First-principles data

NbS2, Se substituting for S in a sheet, 1 in 24 by HSE (remark: doubtful: it includes the strain energy of another functional's geometry) → substitutional energy -1.1 eV
RuAl6 (Cmcm), mercury substitutional on aluminum (site 3 of 3), 1 out of 24 by r2SCAN+rVV10 → substitutional energy 1.0 eV
Mo2SeTe3 (P2/m), I substituting for Se, 1 in 4 by MACE-MPA-0 (machine-learned potential) (remark: doubtful: it includes the strain energy of another functional's geometry) → substitutional energy 1.0 eV
Pb6Se5 (C2/m), indium substitutional on lead (site 2 of 2), 1 out of 18 by PET-OMat-S (machine-learned potential) → substitutional energy 0.0 eV